Computed values

Q: What does G0W0@ωB97X-D3(BJ)//ωB97X-D3(BJ) give for gaseous Cu(OH)(Me-amd) (name: (N,N'-dimethylacetamidinato)(hydroxo)copper) (remark: not checked against measurements)?
A: The binding energy of the occupied level numbered 37 from the HOMO, degenerate sets counted once is 29.4 eV.

Task: estimate the G0W0@ωB97X-D3(BJ)//ωB97X-D3(BJ) result for gaseous Co(NH2)(cod) (name: amido(1,5-cyclooctadiene)cobalt) (remark: not checked against measurements).
Answer: binding energy of the occupied level numbered 37 from the HOMO, degenerate sets counted once 24.5 eV and binding energy of the occupied level numbered 38 from the HOMO, degenerate sets counted once 26.1 eV